Computed values

We ran DFT-LDA on BaIn2P2 (R-3m) and found that its computed band gap is 0.00 eV.
In the lab, BaS (NaCl structure, Fm-3m) shows a smallest direct gap of 3.94 eV (2 K, at X). When BaS (R3m) is calculated with sX-LDA, the computed smallest direct gap is 2.988 eV.